First-principles data

Ni3O4 (nickel oxide) [Cmmm, No. 65], at T = 600 K by r²SCAN+U => phonon thermal conductivity 11 W/(m K), phonon thermal conductivity of the isotopically pure crystal 11 W/(m K), phonon thermal conductivity for a grain size of 100 nm 7.5 W/(m K), phonon thermal diffusivity 2.8 mm²/s, CV/V 3.84 MJ/(m³ K), heat-capacity-weighted anharmonic phonon linewidth as a percentage of frequency 2.4